{"compound": "rhombohedral BaTiO3", "space_group": "R3m", "system": "at 4 GPa", "method": "PET-MAD-S 1.6 (machine-learned potential)", "H − H(Pm-3m) [meV atom⁻¹]": -3.49}
{"compound": "HfTa2CN2", "space_group": "P-3m1, #164", "method": "MACE-MPA-0 (machine-learned potential)", "enthalpy of formation [eV per atom]": -1.20}